Simulation summary

(101) face of α-cristobalite (SiO2) bearing 4.9 single silanols (≡Si–OH) per square nanometre, reaction O-H* + Ge2H6 → O-GeH3* + GeH4 (first ligand exchange; GeH3 = germyl), 1.63 nm² supercell | HSE06-D3(BJ)//r2SCAN+rVV10 with a ωB97M-V cluster correction (remark: not checked against measurements) | E_ads before reaction (negative = bound) -0.42 eV | ΔE from infinitely separated reactants to infinitely separated products -0.11 eV | ΔE (separated reactants → adsorbed products, before desorption) -0.39 eV | desorption energy E_des of the gaseous product 0.27 eV